Crystal; Space group; Method; Density [g/cm³]; Energy above competing phases [meV/atom]; Cohesive energy [eV/atom]; States at Fermi level [per eV per atom]
Ni4Pt5; C2/m; DFT (r2SCAN); 16.61; 39; 5.31; 1.07